Calculations on layered hexagonal (held flat) GaN with Ca on 8.33% of the cation sites and Hf on 8.33% of the cation sites (clamped to the wurtzite phase's (0001) plane at 0% biaxial strain, one quasi-random Ga40Ca4Hf4N48 cell) with PBEsol (remark: not checked against measurements) yield a total energy relative to the wurtzite-structure film of 415.1 meV per formula unit.

Calculations on layered hexagonal (held flat) AlN with Zn on 8.33% of the cation sites and Ti on 8.33% of the cation sites (clamped to the wurtzite phase's (0001) plane at 0% biaxial strain, one quasi-random Al40Zn4Ti4N48 cell) with HSE06 on r2SCAN+rVV10 geometries (remark: not checked against measurements) yield a total energy relative to the wurtzite-structure film of 353.8 meV per formula unit.

With PBEsol, we obtain for vacancy-compensated Si-doped Al$_{0.75}$Sc$_{0.25}$N in the layered hexagonal phase, kept flat, with 6.25% Si and 2.08% vacancies per cation site (in-plane lattice fixed to that of wurtzite (0001) at -3% biaxial strain, one Al$_{32}$Sc$_{12}$Si$_3$N$_{48}$ special quasirandom structure) (remark: not checked against measurements) a total energy relative to the wurtzite-structure film of 451.7 meV per formula unit.

Calculations on vacancy-compensated Zr-doped Al$_{0.75}$Sc$_{0.25}$N in the layered hexagonal phase, kept flat, with 6.25% Zr and 2.08% vacancies per cation site (in-plane lattice fixed to that of wurtzite (0001) at -2% biaxial strain, one Al$_{32}$Sc$_{12}$Zr$_3$N$_{48}$ special quasirandom structure) with HSE06 on r2SCAN+rVV10 geometries (remark: not checked against measurements) yield a total energy relative to the wurtzite-structure film of 315.6 meV per formula unit.

With r²SCAN, we obtain for layered hexagonal ZnO alloyed with Be (25% of the cation sublattice), flat layers imposed (in-plane lattice fixed to that of wurtzite (0001) at 0% biaxial strain, one Zn$_{36}$Be$_{12}$O$_{48}$ special quasirandom structure) (remark: not checked against measurements) a total energy relative to the wurtzite-structure film of 223.8 meV per formula unit.

With r2SCAN+rVV10, we obtain for AlN with dual cation substitution by Zn (16.7%) and Ti (16.7%) in the layered-hexagonal (h-BN-type) phase, layers held planar (in-plane lattice fixed to that of wurtzite (0001) at 0% biaxial strain, one Al$_{32}$Zn$_8$Ti$_8$N$_{48}$ special quasirandom structure) (remark: not checked against measurements) a total energy relative to the wurtzite-structure film of 327.9 meV per formula unit.

Calculations on AlN with dual cation substitution by Mg (8.33%) and Zr (8.33%) in the layered-hexagonal (h-BN-type) phase, layers held planar (in-plane lattice fixed to that of wurtzite (0001) at 0% biaxial strain, one Al$_{40}$Mg$_4$Zr$_4$N$_{48}$ special quasirandom structure) with r2SCAN+rVV10 (remark: not checked against measurements) yield a total energy relative to the wurtzite-structure film of 323.0 meV per formula unit.

With PBEsol, we obtain for AlN with dual cation substitution by Ca (16.7%) and Ti (16.7%) in the layered-hexagonal (h-BN-type) phase, layers held planar (in-plane lattice fixed to that of wurtzite (0001) at -1% biaxial strain, one Al$_{32}$Ca$_8$Ti$_8$N$_{48}$ special quasirandom structure) (remark: not checked against measurements) a total energy relative to the wurtzite-structure film of 356.5 meV per formula unit.

Calculations on layered hexagonal (held flat) AlN with Si on 6.25% of the cation sites and compensating vacancies on 2.08% of the cation sites (clamped to the wurtzite phase's (0001) plane at -1% biaxial strain, one quasi-random Al44Si3N48 cell) with r²SCAN (remark: not checked against measurements) yield a total energy relative to the wurtzite-structure film of 484.1 meV per formula unit.

With LDA, we obtain for layered hexagonal Al$_{0.67}$Sc$_{0.33}$N alloyed with Y (16.7% of the cation sublattice), flat layers imposed (in-plane lattice fixed to that of wurtzite (0001) at +3% biaxial strain, one Al$_{24}$Sc$_{16}$Y$_8$N$_{48}$ special quasirandom structure) (remark: not checked against measurements) a total energy relative to the wurtzite-structure film of 33.2 meV per formula unit.

With PBEsol, we obtain for AlN with dual cation substitution by Mg (16.7%) and Si (16.7%) in the layered-hexagonal (h-BN-type) phase, layers held planar (in-plane lattice fixed to that of wurtzite (0001) at +2% biaxial strain, one Al$_{32}$Mg$_8$Si$_8$N$_{48}$ special quasirandom structure) (remark: not checked against measurements) a total energy relative to the wurtzite-structure film of 263.6 meV per formula unit.

Calculations on layered hexagonal (held flat) AlN with Mg on 8.33% of the cation sites and Si on 8.33% of the cation sites (clamped to the wurtzite phase's (0001) plane at +2% biaxial strain, one quasi-random Al40Mg4Si4N48 cell) with r2SCAN+rVV10 (remark: not checked against measurements) yield a total energy relative to the wurtzite-structure film of 276.0 meV per formula unit.